Calculated properties

crystal; case; method; Si-N bond distance (bond to the leaving group) [Å]; new Si–O bond length [Å]; bond angle between the newly attached and departing groups [degrees]
the second intermediate in the aqueous cleavage of the Si-N bond of SiF3-NHSiH3 (a cluster model of silicon nitride) by water (helped by H2PO4⁻); "3 further explicit waters, etchant at 1 mol/L, associative path; at this point: adduct"; B3LYP-D4/C-PCM; 1.938; 1.648; 86